PBE+D3(BJ) gives WSSe (space group Pm) (-3.6% biaxial strain in the (001) plane) an atomic volume of 17.6 Å³ per atom. GGA-PBEsol gives cubic GeO$_3$Ti an atomic volume of 11.3 Å³ per atom. DFT-LDA gives SeTe$_2$Zn$_3$ (space group I$\bar{4}$m2) a lowest optical phonon frequency at Γ (imaginary shown as negative) of 45.13 cm^-1. GGA-PBE predicts that CSTi$_2$ (space group P6$_3$/mmc) has a near-Fermi-level density of states (DOS, window half-width ≈ 0.2 eV) of 0.243 states/eV per atom. DFT-LDA predicts that HfO$_8$SiTi$_2$ (space group Pm) (uniaxial strain ∥ [010]: +3%, transverse dimensions constant) (remark: doubtful: the differences between the cells may be largely numerical noise or rounding) has an electron effective mass m* of 1.11 m_0. r²SCAN gives lautite (AsCuS) (-1% isotropic strain within the (001) plane) (remark: doubtful: the gap is so narrow that the bands may be crossed or inverted) a computed VBM–CBM gap of 0.03 eV. PBE+U predicts that HgCrSbO4 (space group Pnma) has an atomic volume of 16.6 Å³ per atom. r²SCAN predicts that Ga6InAs3Sb4 (space group R3m) (remark: doubtful: it includes the strain energy of another functional's geometry) has a formation enthalpy of -0.26 eV atom⁻¹. revPBE predicts that Al$_8$As$_2$P$_3$Sb$_3$ (space group P3m1) (remark: doubtful: the gap is so narrow that the bands may be crossed or inverted) has a computed minimum vertical band gap of 0.130 eV. GGA-PBE gives Ti2VTa2C5 (space group R-3m) (+1.5% biaxial strain in the (0001) plane) a near-Fermi-level density of states (DOS, window half-width ≈ 0.2 eV) of 0.373 states/eV per atom, an elastic strain energy of 8.321 meV/atom and an average in-plane stress (σ$_{xx}$ + σ$_{yy}$)/2 (tensile > 0) of 8.429 GPa. DFT-LDA predicts that HgPbSeTe (space group R3m) (under an applied pressure of 0.5 GPa) has an atomic volume of 26.8 Å³ per atom. r²SCAN predicts that Hf$_2$NbO$_9$Pb$_3$ (space group P4/mmm) (remark: doubtful) has a near-Fermi-level density of states (DOS, window half-width ≈ 0.4 eV) of 0.206 states/eV per atom. GGA-PBEsol predicts that CdP$_4$Zn (space group F222) (remark: doubtful: it includes the strain energy of another functional's geometry) has a formation enthalpy of -0.13 eV atom⁻¹. PET-MAD-S 1.6 (machine-learned potential) predicts that MgPt (space group P213) has an atomic volume of 16.0 Å³ per atom. GGA-PBE gives Mg2CdZnSe4 (space group P4/mmm) (-1.5% biaxial strain in the (110) plane) (remark: doubtful) a near-Fermi-level density of states (DOS, window half-width ≈ 0.2 eV) of 0.107 states/eV per atom. r²SCAN gives AlN$_2$Sc (space group P$\bar{6}$m2) an atomic volume of 11.7 Å³ per atom. GGA-PBE predicts that Hf2NCl (space group P-6m2) has a computed VBM–CBM gap of 0.00 eV. PBE+U predicts that VI2 (space group P-3m1) has a largest atomic spin magnetic moment of 2.639 μB. MACE-MPA-0 (machine-learned potential) gives Mn$_3$P$_2$Pt$_3$Sb (space group P$\bar{6}$) a lowest optical phonon frequency at Γ (imaginary shown as negative) of 39.09 cm^-1. GGA-PBE predicts that CdS$_2$Zn (space group P3m1) (+1.5% isotropic strain within the (0001) plane) has a unit-cell edge length a of 4.068 Å, a cell length c of 13.12 Å, a mass density of 4.271 g/cm³, a mean NN distance of 2.436 Å, a min. S–1NN distance of 2.354 Å and a maximum first-shell bond length around sulfur of 2.563 Å. GFN1-xTB (tight binding) gives MoS$_3$SeW (space group P3m1) (-1% isotropic strain within the (0001) plane) an atomic volume of 17.4 Å³ per atom. SCAN predicts that AuCuSn2 (space group C2/m) (-3% uniaxial strain along [001]) has a near-Fermi-level density of states (DOS, window half-width ≈ 0.4 eV) of 0.324 states/eV per atom and a uniaxial stress (tension positive) of -5.368 GPa. SCAN predicts that BiLi$_6$Sb (space group R$\bar{3}$m) (+1% isotropic strain within the (0001) plane) has a hole effective mass m$_h$* harmonically averaged over directions of 0.224 m_0 and an average in-plane stress (σ$_{xx}$ + σ$_{yy}$)/2 (tensile > 0) of 0.915 GPa. PET-OMat-S+D3(BJ) (machine-learned potential) gives 3R-S$_2$W an energy difference ΔE with respect to the trigonal prismatic 2H phase of 2.20 meV/atom. DFT-LDA predicts that an isolated sheet of MoS$_4$V has an E$_{vac}$ − E$_F$ of 6.18 eV. r²SCAN gives Ge3Si5C4 (space group Pm) (-2.4% biaxial strain in the (100) plane) a unit-cell edge length a of 4.975 Å, a cell parameter along the b axis of 2.928 Å, a cell length c of 10.91 Å, a mass density of 4.249 g/cm³, a mean NN distance of 1.914 Å and a min. Si–1NN distance of 1.824 Å. GFN1-xTB (tight binding) predicts that zincblende AsIn (under biaxial strain of +3% in the (110) plane, other dimensions fixed) has an elastic strain energy of 17.11 meV/atom and an average in-plane stress (σ$_{xx}$ + σ$_{yy}$)/2 (tensile > 0) of 3.044 GPa. GGA-PBE gives Co$_4$Nb$_9$Si (space group I4/mcm) a formation enthalpy of -0.22 eV atom⁻¹. MACE-MPA-0 (machine-learned potential) gives GeIn$_4$O$_8$ (space group C2/m) a Hill shear modulus of 40.74 GPa, an E$_{Hill}$ of 103.8 GPa, a ν (Hill average) of 0.274, a longitudinal wave velocity of the polycrystalline aggregate of 4.684 km/s, a speed of sound (shear waves, polycrystal) of 2.614 km/s and a Debye temperature from elastic wave velocities of 358.3 K. GGA-PBEsol gives AgNb (space group P4/nmm) (+0.5% isotropic strain within the (001) plane) a near-Fermi-level density of states (DOS, window half-width ≈ 0.2 eV) of 0.798 states/eV per atom, a ⟨v$_F$⟩ of 3.915 10⁵ m/s, an elastic strain energy of 0.715 meV/atom and an average in-plane stress (σ$_{xx}$ + σ$_{yy}$)/2 (tensile > 0) of 1.211 GPa. GGA-PBE gives MgNaSb (space group P4/nmm) (-1.2% isotropic strain within the (001) plane) (remark: doubtful) a total (electronic + ionic) dielectric constant of 17.3. GGA-PBE gives GeN$_4$SiZn$_2$ (space group P2$_1$) an atomic volume of 11.1 Å³ per atom.